We ran transition-state theory on rev-vdW-DF2//r²SCAN+rVV10 on MoO2Cl2 adsorbed on a full inhibitor layer of chlorotrimethylsilane (bound by SiMe3Cl → SiC3H9* + Cl*; 2.0 per nm²), less one molecule per cell, on clean (110) facet of Mo (in-plane cell area 1.54 nm²) (remark: not checked against measurements; with estimated vibrations) and found that its Arrhenius activation energy of molecular desorption (400 °C) is 4.78 eV, its log10 of the rate constant of molecular desorption in s⁻¹ (250 °C) is -27.9, its log10 of the rate constant of molecular desorption in s⁻¹ (400 °C) is -17.6 and its log10 of the rate constant of molecular desorption in s⁻¹ (550 °C) is -11.1. When an In atom (bonded to 5 O; 3.24 Å from the defect) at an O vacancy holding one H (charge +1; as H on metal; the missing O was bonded to 1 In and 2 Ga; nearest metals Ga at 1.8 Å, Ga at 2.0 Å, In at 2.5 Å, In at 3.2 Å and Zn at 3.2 Å) in amorphous InGaZnO4 (cooled at 270 K/ps) is calculated with HSE06 on r²SCAN geometries (remark: such values missed their lab check, which had only other elements; a learned potential made the glass; includes a lasting rearrangement of the glass), the quadrupole coupling C_Q of ¹¹⁵In is 329 MHz. We ran CCSD(T)//ωB97X-D3(BJ) on the gas-phase dissociative electron attachment e⁻ + SnMeI2 → SnI2 + CH3⁻ (remark: not checked against measurements) and found that its thermochemical threshold energy at 0 K is 1.02 eV. We ran r²SCAN+rVV10 on the band of the wag of CH2 bonded to C and Si (one mode per cell) at the reacting site after the step O-H* + Si(nPr)Cl3 → O-Si(nPr)Cl2* + HCl on Q³ α-cristobalite SiO2(101) surface (4.9 SiOH nm⁻²) (1.6 nm² per periodic cell) (remark: such values missed their lab check in r2SCAN+rVV10; the product may have lower forms) and found that its harmonic wavenumber is 1223 cm-1.